AgAuSb (F-43m)
functional: r²SCAN
average QTAIM atomic volume of Ag: 20.0 Å^3
average QTAIM atomic volume of Au: 22.5 Å^3
average QTAIM atomic volume of Sb: 25.7 Å^3

Sc3NiCu2 (Cmmm, #65)
functional: r²SCAN
calculated band-gap energy: 0.0 eV

Ag2ZnAl3 (P4/mmm, #123)
functional: r²SCAN
R at λ = 450 nm: 75 %
R at λ = 550 nm: 78 %
R at λ = 633 nm: 80 %
R at λ = 650 nm: 81 %

Sc3Ga4 (I4/mmm, #139)
functional: r²SCAN
NN Ga–Ga separation: 2.61 Å
nearest-neighbour bond length d(Sc–Ga): 2.84 Å